{"formula": "Ti4AuSnC2", "sg": "P-6m2", "xc": "r2SCAN+SOC", "density of states within about 0.2 eV of the Fermi level [states/eV per atom]": 0.589}
{"formula": "Sc2HfN2", "sg": "Immm", "xc": "AM05", "density of states within about 0.2 eV of the Fermi level [states/eV per atom]": 0.497}
{"formula": "Ge3Se", "sg": "Cmcm", "xc": "HSE06", "density of states within about 0.2 eV of the Fermi level [states/eV per atom]": 0.368}
{"formula": "CaAlLaGa", "sg": "F-43m", "case": "cell parameters taken from CaMgLaGa", "xc": "PBEsol", "density of states within about 0.2 eV of the Fermi level [states/eV per atom]": 0.781, "mean Fermi velocity [10⁵ m/s]": 4.489, "Drude plasma energy (mean over directions) [eV]": 4.413, "resistivity times mean free path, ρλ (mean over directions) [10⁻¹⁶ Ω m²]": 13.25}